Calculated properties

LDA gives the (10-10) surface plane of Al1 As3 Ga1 In1 [P63mc, no. 186] (10.6 Å thick film) (remark: doubtful: it includes the strain energy of another functional's geometry) an E_surf of 0.63 J m-2. PBE gives the (11-20) surface of Al2PAs [R3m] (11.8 Å film) (remark: doubtful: it includes the strain energy of another functional's geometry) an E_surf of 0.81 J m-2. SevenNet-l3i5 (machine-learned potential) predicts that the (11-20) surface plane of Ca1 Cd2 P2 [P-3m1, no. 164] (8.5 Å thick film) has an E_surf of 0.61 J m-2. rev-vdW-DF2 gives the (100) surface plane of Hf1 O4 Zr1 [Pmmn, no. 59] (5.4 Å thick film) (remark: doubtful: it includes the strain energy of another functional's geometry) an E_surf of 2.09 J m-2.